First-principles data

Within r²SCAN ΔSCF on r²SCAN+rVV10 geometries, a surface Ni atom (bonded to 9 Ni, and to C and Co of the adsorbate; 0.1 Å above the adsorbate-free surface's top heavy atom) beside the adsorbed product of the step CoCp(CO)2 → Co(C5H5)(CO)* + CO* on pristine Ni(111) (coverage 1.20 per nm²) (remark: its lab check passed, but had no case like this; its calibration, in a metal, may not carry over; the product may have lower forms; about the mean of a spin-split line) is found to have an EB(Ni 2p3/2) (EF = 0, calibrated to one experimental line) of 852.21 eV.
A surface Ni atom (bonded to 4 Si, and to N and Ta of the adsorbate; 0.4 Å above the adsorbate-free surface's top heavy atom) beside reacted Ta(NMe2)5 (split into C8H24N4Ta (on Ni and Si) and C2H6N (on Ni and Si)) on clean NiSi(010) (Pnma setting, b the shortest axis) (coverage 0.44 per nm²) was studied in r²SCAN ΔSCF on r²SCAN+rVV10 geometries (remark: its lab check passed, but had no case like this; the thin slab distorts; the surface is metastable, as it has a lower form; its calibration, in a metal, may not carry over; other products may be lower), where its EB(Ni 2p3/2) (EF = 0, calibrated to one experimental line) equals 853.18 eV.